Simulation summary

formula  space group  case  theory  remark  result
TaNbC  P3m1  -1.5% biaxial strain in the (11-20) plane  DFT (PBE)  -  atomic volume 13.8 Å^3/atom
Ir4GaLiO8  #216  -  DFT (LDA)  doubtful: it includes the strain energy of another functional's geometry  ΔH_f -1.06 eV/atom
GeBi2Te4  -  2D slab, uniaxial strain of +2% parallel to the shortest primitive vector  PW91  -  EA 4.32 eV
NbZrSi4  #12  -  LAK  doubtful: it includes the strain energy of another functional's geometry  ΔH_f -0.40 eV/atom
CuMo  #166  -  EAM (force field)  -  bulk modulus 102 GPa
MoWSn2S8  #25  -  optB88-vdW  -  DOS within ~0.4 eV of E_F 0.330 states/eV per atom
SnCu2Au  #187  -  DFT (r2SCAN)  -  ΔH_f 0.10 eV/atom
ScGaBN3  #156  -  DFT (r2SCAN)  -  calculated electronic band gap 2.49 eV